First-principles data

ilmenite CdSnO3 (R-3) by HSE06+D3 -> volume per atom 13 Å3/atom
Ca6LaPt3 (P63mc, No. 186), (10-10) surface plane by r²SCAN -> work function 2.8 eV
Ba3Ag4Ga4 (Immm, No. 71), (107) surface plane by r²SCAN -> work function 3.2 eV
OsGaAl (Fdd2, No. 43), (110) surface plane by r²SCAN -> surface formation energy 2.1 J/m2
Ga6O3N4 (Imm2, No. 44) by r²SCAN -> net magnetization 0.0 Bohr magnetons per atom
In4Te2Se3 (P-3m1, No. 164) by rev-vdW-DF2 -> mass density 6.34 g cm⁻³, energy relative to competing phases 24 meV/atom, electronic density of states at the Fermi level N(E_F) 0.28 per eV per atom
Zn2FeF6 (C2/m, No. 12) by Slack's formula on r2SCAN+U's elastic constants -> lattice thermal conductivity at 300 K from the Slack model 1.1 W m-1 K-1
tin(IV) selenide (SnSe2) (R-3m, No. 166) by G0W0 with spin-orbit coupling -> calculated bandgap energy 1.3 eV; vs measured: SnSe2 (P-3m1): band gap 1.02 eV
BaRuO4 (Pnma, No. 62) by HSE -> calculated bandgap energy 2.4 eV
NiAs-type magnesium telluride by HSEsol, of the electrons alone, at long wavelengths -> linear birefringence 0.018, refractive index 2.790
Zr2Ag5B2 (P-3m1, No. 164) by r²SCAN -> modulus of rigidity (G) 50 GPa, Young's modulus (Y) 130 GPa
GaSi2 (R-3m, No. 166) by r²SCAN -> net magnetization 0.0 Bohr magnetons per atom
Ta3Tc (P4/nmm, No. 129), spin-orbit: if heavy by the bands' velocities (r2SCAN, with PBEsol's spin-orbit correction) -> r²SCAN intraband plasma frequency with spin-orbit coupling correction, if any 5.91 eV
Bi4CuGeIr7Te3Se8 (R3, No. 146), temperature: 600, bands: hse06, carriers: electrons, doping: 19 by AMSET without the carriers' screening of phonons (r2SCAN's bands fitted to HSE06's, with spin-orbit coupling) -> n-type carrier mobility at 600 K computed with AMSET 30 cm² V⁻¹ s⁻¹, AMSET-calculated n-type mobility at 600 K along the axis with the second-highest mobility 27 cm² V⁻¹ s⁻¹, polar optical phonon (POP) fraction of intrinsic electron scattering at 600 K 98 %, polar optical phonon scattering rate of electrons in the pure crystal at 600 K 88.5 per ps, μ_n from AMSET at 600 K and 10¹⁹ electrons/cm³ 27 cm² V⁻¹ s⁻¹, electrical conductivity σ calculated with AMSET for 10¹⁹ cm⁻³ electron doping at 600 K 43 S/cm
Y3P2Te (P-3m1, No. 164), spin-orbit: if heavy by the Boltzmann equation for a metal (r2SCAN, scaled by Ziman's formula, with PBEsol's spin-orbit correction) -> ρ_ph(77 K) from Ziman's formula (r2SCAN, with any SOC correction) 2.44 micro-ohm cm
Cs3TaO4 (P63mc, No. 186) by PBE0 -> volume per atom 28 Å3/atom